Simulation summary

[ωB97M-V/SMD//B3LYP-D4 with 12 explicit outer waters] reaction [Zn(H2O)6]²⁺ + C6H8N3O2⁻ ⇌ [Zn(C6H8N3O2)(H2O)3]⁺ + 3 H2O in aqueous solution, ligand, in any protonation state: L-histidinate (remark: this method missed its lab check; the method's mean absolute error on like measurements is 2.5 log units): log10 of the stability constant at 25 °C = 11.1, ΔrG° at 25 °C = -63.6 kJ/mol